DFT results

Compound & Symmetry & Theory & Result \\
\hline
Mg2ZnSeS2 & Cmc21 & r²SCAN & C$_{44}$ 21.2 GPa; C$_{55}$ 19.6 GPa; C$_{66}$ 21.8 GPa \\
Sr2ScGaO5 & Ima2 & r²SCAN & C$_{44}$ 67.8 GPa; C$_{55}$ 51.5 GPa; C$_{66}$ 65.2 GPa \\
lapieite (CuNiSbS$_3$) & - & r²SCAN & C$_{11}$ 65.6 GPa; C$_{12}$ 38.8 GPa; C$_{13}$ 40.7 GPa; C$_{22}$ 108 GPa; C$_{23}$ 40.1 GPa; C$_{33}$ 97.2 GPa \\
Ag$_2$HgSiTeS$_3$ & #8 & r2SCAN+rVV10 and r2SCAN & C$_{46}$ -0.8 GPa \\